DFT results

At the MACE-MPA-0 (machine-learned potential) level, SnHf2SiO8 [No. 119] shows an atomic volume of 12.3 Å³/atom.

At the DFT-PBE level, WHfTe8 [No. 89] shows an atomic volume of 30.4 Å³/atom.

According to PET-MAD-S 1.6 (machine-learned potential), InCuSSe [No. 156] has an atomic volume of 23.0 Å³/atom.

At the SevenNet-0 (machine-learned potential) level, beta-calcium digermanide shows an atomic volume of 24.1 Å³/atom.

According to DFT-PBEsol, Zn2Hg3CdTe6 [No. 1] has an atomic volume of 32.0 Å³/atom.

At the DFT-PBEsol level, Ni2Fe5 [No. 12] shows an atomic volume of 10.9 Å³/atom.

According to DFT-PBEsol, NiRuGe2 [No. 4] has an atomic volume of 13.3 Å³/atom.

According to PET-OMAD-S (machine-learned potential), In5GaAs2P4 [P1] has an atomic volume of 25.3 Å³/atom.